First-principles data

1. yttrium niobium iridium antimonide YNbIr<sub>2</sub>Sb<sub>2</sub> in Pmn2<sub>1</sub>, orthorhombic: PET-MAD-S 1.6 (machine-learned potential) Voigt–Reuss–Hill shear modulus 55.09 GPa, modulus of elasticity (Hill average) 144.2 GPa, isotropic Poisson ratio (VRH) 0.308, longitudinal acoustic velocity (polycrystalline average) 4.389 km/s, v<sub>t</sub> (polycrystal) 2.310 km/s, Debye temperature (elastic) 275.7 K
2. Sn<sub>2</sub>SiGe<sub>3</sub>Se<sub>12</sub> in P1, triclinic: TPSSh calculated VBM–CBM gap 1.95 eV